Computed values

GdCd3 intermetallic (No. 194) / HISS / net magnetization 1.87 μB/atom
Pd2AuZn intermetallic, slab model of the (110) surface, ~9 Å thick, outermost Au replaced by Ag / vdW-DF3-opt2 / WF 5.01 eV
4H hexagonal Ag(11-20) slab, film thickness 5.7 Å / HSE (remark: doubtful) / D(E) averaged from about 0.2 eV below to about 0.2 eV above E_F 0.390 states/eV per atom
indium gallium aluminum arsenide (In3Ga2Al3As8) (No. 16), neutral As-site vacancy (V(As)) (next to 2 Al, 1 Ga and 1 In), cell size N_atoms = 32 / r²SCAN / average outward relaxation of the first-neighbor shell around the defect -0.146 Å / maximum host-atom displacement Δr_max 0.909 Å